DFT results

Compound  Space group  Case  Method  Remark  Calculated VBM–CBM gap [eV]  experimental value
Mo₃NbSe₈  P6̄m2, no. 187  -  rev-vdW-DF2  -  0.00  -
CdSnF₆  R3̄, no. 148  -  r2SCAN0  -  7.42  -
γ-brass Cu₉In₄  -  under 10 GPa pressure  HSE06  -  0.00  -
SnSeO₅  C2/c, no. 15  -  DSH  -  5.39  -
SO3  P-421c  at 2 GPa  LC-ωPBE  -  13.55  -
CS₂  Pbcn, no. 60  under 1.5 GPa pressure  r2SCAN0  -  4.13  -
WMoS₃Te  -  two-dimensional crystal, +0.8% in-plane biaxial strain  HSE06@PBE  -  1.72  -
MnSn₂TaO₈  Cmm2, no. 35  -  HSE06  -  2.33  -
SiSb₄Se₇  P3̄m1, no. 164  -  optB88-vdW  doubtful: the gap is so narrow that the bands may be crossed or inverted  0.03  -
Sn4S6SeTe  R3m  +3.6% shear strain between [11-20] and [0001]  r²SCAN  -  0.45  -
Zn₄SbP₃Br₄  Cm, no. 8  constrained to the Zn₄SbP₃I₄ lattice  HSE06+D3(BJ)  -  0.70  -
sinoite (Si₂N₂O)  -  sheared by +2.4% between the [100] and [001] axes  M08-HX  -  8.26  -
MgNi₂Te₃  P6₃22, no. 182  -0.8% isotropic strain within the (0001) plane  PBEsol+DMFT  -  0.00  -
CH₄N₂Te  P2₁2₁2, no. 18  -  HSE12s+SOC  -  2.74  -
B2 CuZn  -  +0.75% isotropic strain within the (111) plane  WC  -  0.00  unstrained CuZn (Pm-3m): band gap 0 eV (metallic, no gap)
VAu3  I4/mmm  -  PBEsol+DMFT  not the ground state  0.00  -
WTaMoRu₅  Cm, no. 8  -  vdW-DF-C09  -  0.00  -
RbMnS₂  I4̄m2, no. 119  -  PBEsol+SOC  not the ground state  0.00  -
SrLi₂Pd  Cmcm, no. 63  -  r²SCAN  -  0.00  -
2H-WTe2  P63/mmc  -  DD-RSH-CAM  -  1.19  WTe2 (1T'): band gap 0.06 eV (monolayer, film, epitaxial, approximate, spin-orbit gap, STS and ARPES)
PbSnSe₂  Amm2, no. 38  +1% [010] uniaxial strain  HSE06  -  0.88  -
Fe₃Pd₅  P4/mmm, no. 123  -0.8% [100] uniaxial strain  PBEsol  -  0.00  -
Sr₂IrPtGa₄  Amm2, no. 38  -1.5% isotropic strain within the (001) plane  r²SCAN  -  0.00  -
VPt2S4Te2  C2/m  -  r2SCAN+D3(BJ)  -  0.00  -
TiAg2Al5  I4/mmm  on the lattice of TiCo2Al5  HSE06  -  0.00  -
CoNi₃Se₄  P4̄3m, no. 215  (110) biaxial strain, ε∥ = -1.5%, ε⊥ = 0  r²SCAN  -  0.00  -
AgInTeS  I2₁2₁2₁, no. 24  -1% [100] uniaxial strain  HSE06@PBE  -  1.03  -
SnC  P63mc  -0.8% uniaxial strain along [11-20]  LDA  -  0.95  -
SrCaPb₂Te₄  P2/m, no. 10  -  evGW0@r2SCAN  -  2.23  -
ScO2  P42/mnm  -  r²SCAN  -  0.00  -
C₂₂H₁₈O₂  P1̄, no. 2  under 0.5 GPa pressure  DD-r2SCANH  -  4.44  -
Zr₂Pt₂GaAl  P6̄m2, no. 187  sheared by +2.25% between the [11̄00] and [0001] axes  r²SCAN  -  0.00  -